Task: estimate the optB88-vdW//rev-vdW-DF2 result for Al-terminated D023-ZrAl$_3$(110) covered by a CO adlayer (1.47 nm² cell) (remark: not checked against measurements; at best metastable in rev-vdW-DF2; a forced packing, past saturation).
Answer: average binding energy per adsorbate at 14.3 per nm², with negative meaning bound -0.55 eV and average binding energy per adsorbate at 16.3 per nm², with negative meaning bound -0.39 eV

Q: What does optB88-vdW//rev-vdW-DF2 give for an adlayer of vtms on Al/Cu-terminated η2-CuAl(001) (axes b < c < a) (1.48 nm² cell, vtms: vinyltrimethylsilane, SiC5H12) (remark: not checked against measurements; a forced packing, past saturation)?
A: The average binding energy per adsorbate at 4.1 per nm², with negative meaning bound is -0.21 eV.

Q: What does r²SCAN+rVV10//rev-vdW-DF2 give for an adlayer of AlCl on Al/Cu-terminated θ-CuAl2(101) (1.41 nm² cell) (remark: not checked against measurements)?
A: The average binding energy per adsorbate at 0.7 per nm², with negative meaning bound is -2.39 eV, the average binding energy per adsorbate at 4.3 per nm², with negative meaning bound is -2.44 eV, the average binding energy per adsorbate at 5.7 per nm², with negative meaning bound is -2.46 eV, the average binding energy per adsorbate at 7.1 per nm², with negative meaning bound is -2.47 eV, the average binding energy per adsorbate at 8.5 per nm², with negative meaning bound is -2.43 eV and the average binding energy per adsorbate at 9.9 per nm², with negative meaning bound is -2.37 eV.